Calculated properties

At the r2SCAN ΔSCF on r2SCAN+rVV10 geometries level, a Ta atom (in C6H18N3Ta; bonded to 3 N, and to 3 O of the surface) of the adsorbed product of the step O-H* + O-Ta(NMe2)4* → (O)2Ta(NMe2)3* + HNMe2 (earlier: Ta(NMe2)5 binds at O-H and loses NMe2 as HNMe2) on hydroxyl-terminated hexagonal La2O3(0001) with a surface OH density of 10.0 nm⁻² (surface concentration Γ = 0.83 nm⁻²) (remark: not checked against measurements; one of several forms of this termination; the surface is metastable, as it has a lower form; the product may have lower forms; less sure for a transition metal in a compound) shows an initial-state part of the Ta 4f7/2 shift (relative to Ta bonded to 5 N in gaseous Ta(NMe2)5) of -0.56 eV.